Calculations on V3C2As (P63/mmc) with r2SCAN yield a minimum V–C interatomic distance of 2.02 Å and a minimum V–As interatomic distance of 2.55 Å.
Calculations on monoclinic strontium copper fluoride SrCuF5 (C2/c) with r2SCAN yield a VB1–VB2 splitting in the spin channel of the VBM of 0.00 eV.
Calculations on double perovskite Ba2CaMoO6 with r2SCAN yield a principal component of the electric field gradient at the barium site of 0.00 ×10²¹ V/m², a principal component of the electric field gradient at the calcium site of 0.00 ×10²¹ V/m², a principal component of the electric field gradient at the molybdenum site of 0.00 ×10²¹ V/m², a principal component of the electric field gradient at the oxygen site of -0.54 ×10²¹ V/m², a η of the EFG at O of 0.00 and a size of the O NMR quadrupolar coupling CQ of 0.334 MHz.
With r2SCAN+rVV10, we obtain for orthorhombic iron vanadium selenide FeV2Se5 (Cmcm) a mean Bader atomic volume of iron of 11.7 Å^3, a mean Bader atomic volume of vanadium of 9.9 Å^3 and a mean Bader atomic volume of selenium of 27.4 Å^3.
With r2SCAN, we obtain for HfZr2Pd (P4/mmm) an interband ε2 at 3 eV of 12 and an interband ε2 at 5 eV of 9.4.
Calculations on tetragonal intermetallic Pd6CuZn (P4/mmm) with r2SCAN yield an intraband plasma frequency of 6.18 eV, an rms band velocity at the Fermi level of 4.42 ×10⁵ m/s, a product of resistivity and mean free path of 6.96 ×10⁻¹⁶ Ω m², a minimum unscreened plasma frequency of 6.11 eV, an ωp,max of 6.32 eV and a ρλ along the most favorable axis of 6.75 ×10⁻¹⁶ Ω m².
With r2SCAN, we obtain for tetragonal intermetallic Mg2PdAu (P4/mmm) a DOS at EF of 0.30 per eV per atom.
Calculations on tetragonal strontium platinum silver silicide Sr2Pt3AgSi4 (P-4m2) with r2SCAN yield an intraband plasma frequency of 4.55 eV, an rms band velocity at the Fermi level of 6.07 ×10⁵ m/s, a product of resistivity and mean free path of 15.0 ×10⁻¹⁶ Ω m², a minimum unscreened plasma frequency of 2.43 eV, an ωp,max of 5.30 eV and a ρλ along the most favorable axis of 11.2 ×10⁻¹⁶ Ω m².
With r2SCAN, we obtain for orthorhombic intermetallic Ti3Ir2Zn2 (Cmmm) an intraband plasma frequency of 4.02 eV, an rms band velocity at the Fermi level of 3.73 ×10⁵ m/s, a product of resistivity and mean free path of 12.6 ×10⁻¹⁶ Ω m², a minimum unscreened plasma frequency of 2.75 eV, an ωp,max of 4.57 eV and a ρλ along the most favorable axis of 9.08 ×10⁻¹⁶ Ω m².
With r2SCAN, we obtain for orthorhombic intermetallic MgTi2Pt3 (Cmmm) a magnetization M of 0.00 Bohr magnetons per atom.
Calculations on C15H14N2O (P-1) with r2SCAN+rVV10 yield a stiffness coefficient c24 of -0.6 GPa, a stiffness coefficient c25 of 0.4 GPa, a stiffness coefficient c26 of -2.9 GPa, a stiffness coefficient c34 of 1.0 GPa, a stiffness coefficient c35 of -4.5 GPa and a stiffness coefficient c36 of -0.7 GPa.
With HSE06, we obtain for cubic Rb2NaAsF6 (Fm-3m) a calculated energy band gap of 5.99 eV.
With r2SCAN+rVV10, we obtain for Fr4NaCl5 (R-3m) a me* (∥ ab) of 0.35 m_0 and a c-axis electron effective mass of 0.41 m_0.
With r2SCAN+rVV10, we obtain for Na3Bi2SbTe6 (C2/m) an avg. Bader charge (Na) of 0.84 e, an avg. Bader charge (Bi) of 0.88 e, an avg. Bader charge (Sb) of 0.74 e and an avg. Bader charge (Te) of -0.84 e.
Calculations on Sr2Pd2Zn (Immm) with r2SCAN yield a λ at the reflectance dip of 600 nm and a reflectance at the dip of 46 %.
With r2SCAN+rVV10, we obtain for FrCl5 (C2/m) a principal component of the electric field gradient at the francium site of 4.95 ×10²¹ V/m² and a η of the EFG at Fr of 0.20.